First-principles data

1. HgMg2SeTe2 (space group I-4m2): PET-OMAD-S (machine-learned potential) C44 16.84 GPa, Poisson's ratio (Voigt–Reuss–Hill average) 0.373, longitudinal acoustic velocity (polycrystalline average) 3.225 km s⁻¹, v_t (polycrystal) 1.449 km s⁻¹, Debye temperature Θ_D from the average sound velocity 154.5 K